Calculated properties

monoclinic Ca4Nb2O9 [P21/c, no. 14], F-for-O substitution, site 4e at 0.17 0.17 0.55 | r2SCAN with HSE06 band edges (remark: further charges may be stable) | transition level ε(+/0) measured down from the CBM: 0.56 eV
orthorhombic HfSnO4 [Cmmm, no. 65], Hf interstitial | r2SCAN with HSE06 band edges (remark: further charges may be stable) | transition level ε(4+/2+) measured down from the CBM: 1.19 eV
NaNdTiO4 [P4/nmm], Zr on Nd's site | DD-RSH-CAM (remark: further charges may be stable; The perfect crystal gains by a distortion that a defect or a carrier set off in another calculation, so it is probably unstable at 0 K, and these numbers are for the undistorted form; 4f levels left out) | transition level ε(+/0) measured down from the CBM: 0.56 eV
hexagonal Sr4Nb2O9 [P63/m, no. 176], Cl-for-O substitution, site 12i at 0.08 0.35 0.6 | r2SCAN with HSE06 band edges | transition level ε(+/0) measured down from the CBM: 1.35 eV | transition level ε(0/−) measured down from the CBM: 0.97 eV
M-type HoTaO4, O vacancy, site 8f at 0.24 0.47 0.21 | r2SCAN with HSE06 band edges (remark: 4f levels left out) | transition level ε(−/2−) measured down from the CBM: 0.17 eV
triclinic Ba3Nb2O2(PO4)4 [P-1, no. 2], F-for-O substitution, site 2i at 0.23 0.57 0.6 | r2SCAN with HSE06 band edges (remark: further charges may be stable) | transition level ε(+/0) measured down from the CBM: 1.20 eV
ZnTe, Hf-for-Zn substitution | r2SCAN+rVV10 with HSE06 band edges | transition level ε(−/2−) measured down from the CBM: 0.16 eV
zircon-type HfSiO4, Ta-for-Si substitution | r2SCAN with HSE06 band edges (remark: further charges may be stable) | transition level ε(2−/3−) measured down from the CBM: 0.45 eV